Computed values

At the TASK level, Sr2AuP (R3m) shows an electron effective mass of 0.46 m_0.

At the optB88-vdW level, BaMg5P4 (P-3m1) shows an electron effective mass of 0.46 m_0.

At the HSE06 level, HgMg4Se2Te3 (R3m) shows an electron effective mass of 0.15 m_0.

At the PBEsol level, Li2In2STe3 (C2) shows an electron effective mass of 0.20 m_0.

According to TASK, AlAsSiSe (P3m1) (remark: doubtful) has an electron effective mass of 0.62 m_0.

At the r²SCAN level, Al4PAs2Sb (R3m) shows an electron effective mass of 0.33 m_0.

At the PBEsol level, CsBrCl2 (caesium dichlorobromide) (R-3m) shows an electron effective mass of 0.88 m_0.

At the LDA level, Rb2ZnH4 (I4/mmm) shows an electron effective mass of 0.32 m_0.